DFT results

compound; space group; case; method; density of states N(E) averaged over approximately EF ± 0.4 eV [states/eV per atom]
Sn2GaY6; P-62m, No. 189; neutral gallium-on-tin antisite defect (GaSn), 27 atoms per supercell; r2SCAN+rVV10; 1.204